Computed values

We ran DFT (r2SCAN) on TaWPd6 [Pmm2] and found that its ρλ along the worst axis is 31.9 ×10⁻¹⁶ Ω m².

We ran r2SCAN+rVV10 on Tl2PbGe2S6 [C2/c] and found that its mean Bader basin volume V$_{Bader}$ of Tl is 31.2 Å^3, its mean Bader basin volume V$_{Bader}$ of Pb is 24.3 Å^3, its mean Bader basin volume V$_{Bader}$ of Ge is 12.3 Å^3 and its mean Bader basin volume V$_{Bader}$ of S is 29.2 Å^3.